DFT results

trigonal HfTi3Si2C6 (P3m1, trigonal), (0001) plane strained biaxially by +1.5%, remaining dimensions unchanged
functional: DFT (r2SCAN)
calculated smallest direct gap: 1.209 eV

cubic Tl3VSe4 (I-43m, cubic), under biaxial strain of +1.5% in the (111) plane
functional: HISS
calculated smallest direct gap: 2.598 eV

B4P2AsSb (Amm2), at 7.5 GPa
functional: hybrid DFT (HSE06)
calculated smallest direct gap: 1.368 eV

trigonal Cd2ZnTe3 (P3m1, trigonal)
functional: AM05
calculated smallest direct gap: 0.693 eV

trigonal Li2Nb2Se3S (P3m1, trigonal), under uniaxial strain of -1.5% in the [11-20] direction
functional: DFT (r2SCAN)
calculated smallest direct gap: 1.253 eV

tetragonal diindium pentatelluride (I4/m, tetragonal), under biaxial strain of -1.5% in the (001) plane
functional: optB88-vdW
calculated smallest direct gap: 0.983 eV

monoclinic MgZnPoTe (Cc, monoclinic)
functional: DFT (r2SCAN)
calculated smallest direct gap: 1.625 eV

CdCN2 (R-3m), +4.5% shear strain between [0001] and [11-20]
functional: hybrid DFT (HSE06)
calculated smallest direct gap: 3.673 eV
energy relative to the unstrained cell: 1.198 meV/atom
shear stress: 0.640 GPa

Al3ScO6 (R-3)
functional: GW (G₀W₀@HSE06)
calculated smallest direct gap: 7.338 eV

rhombohedral Na2LiRhCl6 (R3, rhombohedral), under uniaxial strain of +0.8% in the [0001] direction
functional: DD-r2SCANH
calculated smallest direct gap: 5.669 eV

SnFBr (C2/m)
functional: rVV10
calculated smallest direct gap: 2.150 eV

tetragonal Ba2CdTe2F2 (P-4m2, tetragonal)
functional: DFT-LDA
calculated smallest direct gap: 1.666 eV